When Pb<sub>4</sub>SSe<sub>2</sub>Te in Pm, No. 6 is calculated with PBE, the ⟨d<sub>NN</sub>⟩ (Pb site, 4-fold coordination) is 3.041 Å.